With DFT (PBEsol), we obtain for the band of the bend of OH bonded to Si (mixed with the Si-O stretch of OH bonded to Si; motion of the slab's own bonds; the 3rd highest in wavenumber of 3 such; one mode per cell) at the reacting site before the step O-Ru(C5H5)(CO)2* + H2O → O-Ru(OH)(CO)2* + CpH (earlier: RuCpEt(CO)2 binds at O-H and loses Et as C2H6) on Q³ α-cristobalite SiO2(101) surface (4.9 SiOH nm⁻²) (1.6 nm² cell) (remark: such values missed their lab check in r2SCAN+rVV10) a harmonic wavenumber of 862 cm-1.